Calculated properties

With r²SCAN+rVV10, we obtain for a surface Ni atom (bonded to 4 Si, and to Ga of the adsorbate; 0.1 Å above the adsorbate-free surface's top heavy atom) beside reacted GaEt3 (split into C2H5Ga (on Ni) and 2 × C2H5 (on Si)) on bare NiSi(010), in the setting Pnma, whose b is the shortest axis (coverage 0.89 per nm²) (remark: the thin slab distorts; the surface is metastable, as it has a lower form; other products may be lower) a shortest bond length Ni-Si of 2.20 Å, a longest bond length Ni-Si of 2.38 Å and a bond length Ni-Ga (to the adsorbate) of 2.32 Å.